Task: estimate the HSE06 on r²SCAN geometries result for an O atom (bonded to 3 In and 1 Zn; 3.56 Å from the defect) at an O vacancy (charge 0; the missing O was bonded to 2 In and 1 Zn; nearest metals In at 1.4 Å, In at 2.1 Å, Zn at 2.2 Å, In at 3.2 Å and Zn at 3.3 Å) in amorphous indium gallium zinc oxide with an atomic ratio of In:Ga:Zn = 5:1:3 (remark: such values missed their lab check; a learned potential made the glass).
Answer: quadrupole coupling C_Q of ¹⁷O -1.36 MHz

Task: estimate the RPBE//rev-vdW-DF2 result for cyclo-CH₂CH₂CH₂CH₂CHCH adsorbed on Mo(111) (remark: the same calculation in rev-vdW-DF2 missed its lab check).
Answer: adsorption energy (negative if bound) -0.10 eV and formation energy (against CH4(g) and H2(g)) 5.93 eV

Q: What does transition-state theory on RPBE give for a single Mo adatom on Co(0001) with Pd in a quarter of its top layer (remark: not checked against measurements; functionals disagree on its spin; the added element's arrangement is assumed; the prefactor is assumed, and may be tenfold off)?
A: The rate per path of exchange with a surface atom (25 °C) is 3e-11 s⁻¹, the rate per path of exchange with a surface atom (100 °C) is 1.5e-06 s⁻¹, the rate per path of exchange with a surface atom (250 °C) is 0.36 s⁻¹ and the rate per path of exchange with a surface atom (400 °C) is 340 s⁻¹.

Task: estimate the B2GP-PLYP-D3(BJ)//ωB97X-D3(BJ) result for the ionizing electron–SiH(SH) collision producing SiH + SH⁺ + 2e in the gas phase (remark: not checked against measurements).
Answer: thermochemical threshold energy at 0 K 14.04 eV